DFT results

Sc₅IrNi₄ in P4/mmm, #123 was studied in vdW-DF2 (remark: doubtful: it includes the strain energy of another functional's geometry), where its formation energy equals -0.69 eV per atom.
Within LAK, Mn replacing vanadium in TiVO₃ in R3c, #161 (1 in 8) is found to have a net spin moment of the cell of 2 μB and a largest spin moment on one atom of 4.388 μB.
Within r2SCAN, FeF₂(010) surface in Pbcn, #60 (11.5 Å film) (remark: not the ground state; doubtful: the run may have ended in a false, metastable or unconverged electronic or spin state) is found to have an ionization potential of 3.81 eV.
PtPd₂Ni₄(112̄0) surface in R3m, #160 (5.3 Å film) was studied in r2SCAN, where its mean distance to the nearest neighbour equals 2.476 Å, its distance between the film's outermost nuclei equals 4.123 Å and its shortest distance between two atoms equals 2.338 Å.
AgGaS₂O₈ in C2/m, #12 was studied in SevenNet-l3i5 (machine-learned potential), where its volume equals 13.5 Å³ per atom.
A 2D sheet of Zr₃VS₈ in R3̄m, #166 (2 layers) was studied in r2SCAN+rVV10, where its cleavage energy equals 0.29 J/m².
Within PBEsol, Ba₃CaW₂O₆F₈ in P1, #1 is found to have a density of 6.021 g/cm³, a mean distance to the nearest neighbour of 2.120 Å, a lattice constant a of 7.039 Å, a lattice constant b of 7.173 Å, a lattice constant c of 7.347 Å and a mean distance from Ba to its 10 nearest neighbours of 2.794 Å.
Within r2SCAN, a neutral vacant In site (12-fold site) in Y₃NiIn₅ in P31m, #157 (27-atom cell) is found to have a mean outward shift of the defect site's first shell of neighbours of -0.030 Å and a largest shift of a host atom of 0.169 Å.